Simulation summary

silver magnesium fluoride (Ag3Mg4F12) (Im-3) / r2SCAN / permittivity at 633 nm (ε1) 2.6 / permittivity at 633 nm (ε2) 0.00
lanthanum zirconium arsenide (La3ZrAs4) (Cmmm) / r2SCAN+rVV10 / permittivity at 633 nm (ε1) 10 / permittivity at 633 nm (ε2) 10
MgRh4 intermetallic (I4/m) / r2SCAN / permittivity at 633 nm (ε1) -21 / permittivity at 633 nm (ε2) 37
Pd4Ga3Al (R3) / r2SCAN / permittivity at 633 nm (ε1) 4.6 / permittivity at 633 nm (ε2) 23
ordered Sr0.25Ca0.75Sn3 (P4/mmm) / r2SCAN / permittivity at 633 nm (ε1) -32 / permittivity at 633 nm (ε2) 20
yttrium rhodium carbide (YRh3C) (Pm-3m) / r2SCAN / permittivity at 633 nm (ε1) 16 / permittivity at 633 nm (ε2) 23
calcium cobalt silicide (CaCo2Si3) (Cmcm) / r2SCAN / permittivity at 633 nm (ε1) 0.52 / permittivity at 633 nm (ε2) 17
YAu6In intermetallic (Pmm2) / r2SCAN / permittivity at 633 nm (ε1) -13 / permittivity at 633 nm (ε2) 18
nickel platinum selenide (Ni3PtSe8) (R-3m) / r2SCAN+rVV10 / permittivity at 633 nm (ε1) 4.6 / permittivity at 633 nm (ε2) 21
Pd5Ag7 intermetallic (C2/m) / r2SCAN / permittivity at 633 nm (ε1) -6.2 / permittivity at 633 nm (ε2) 15
Ti3CTe3 (P21/m) / r2SCAN+rVV10 / permittivity at 633 nm (ε1) 5.1 / permittivity at 633 nm (ε2) 14
HfIn2 intermetallic (Cmmm) / r2SCAN / permittivity at 633 nm (ε1) 4.9 / permittivity at 633 nm (ε2) 29
CaPdGa11 intermetallic (C2/m) / r2SCAN / permittivity at 633 nm (ε1) -30 / permittivity at 633 nm (ε2) 34
Sr2CaPt4In3 intermetallic (P-4m2) / r2SCAN / permittivity at 633 nm (ε1) -5.9 / permittivity at 633 nm (ε2) 12
Au6Zn12Sn (R-3m) / r2SCAN / permittivity at 633 nm (ε1) -25 / permittivity at 633 nm (ε2) 24
Pd7AuSe2 (I4/mmm) / r2SCAN / permittivity at 633 nm (ε1) -4.0 / permittivity at 633 nm (ε2) 22